DFT results

crystal & system & method & remark & result \\
\hline
Mg_3 on clean GaN(10$\bar{1}$0) & lowest heaped or upright form & r²SCAN+rVV10 & - & d$_{min}$(Mg-Mg) in the cluster 2.83 Å; shortest distance to a surface N atom 1.97 Å; total Bader charge of the cluster 2.46 e; net Hirshfeld spin moment of the cluster 0.0 μ_B; cluster adhesion energy referenced to the unrelaxed gas-phase cluster in its supported shape (positive means bound) 4.98 eV \\
Mg_3 cluster on monolayer MoTe$_{2}$ & lowest flat-lying form & r²SCAN+rVV10 & - & d$_{min}$(Mg-Mg) in the cluster 3.07 Å; shortest distance to a surface Te atom 3.06 Å; total Bader charge of the cluster 1.53 e; net Hirshfeld spin moment of the cluster 0.0 μ_B; cluster adhesion energy referenced to the unrelaxed gas-phase cluster in its supported shape (positive means bound) 1.57 eV \\
6-atom magnesium cluster supported on monolayer HfS$_{2}$ in the 1T phase & lowest heaped or upright form & r²SCAN+rVV10 & - & d$_{min}$(Mg-Mg) in the cluster 2.85 Å; shortest distance to a surface S atom 2.52 Å; net Hirshfeld spin moment of the cluster 0.0 μ_B; cluster adhesion energy referenced to the unrelaxed gas-phase cluster in its supported shape (positive means bound) 6.92 eV \\
Mg_6 cluster on the bare buckled-dimer Si(100) surface in its p(2×2) cell & lowest heaped or upright form & r²SCAN+rVV10 & may include a change of the surface itself; an atom lies within the surface & d$_{min}$(Mg-Mg) in the cluster 2.90 Å; shortest distance to a surface Si atom 2.58 Å; net Hirshfeld spin moment of the cluster 0.6 μ_B; cluster adhesion energy referenced to the unrelaxed gas-phase cluster in its supported shape (positive means bound) 9.39 eV \\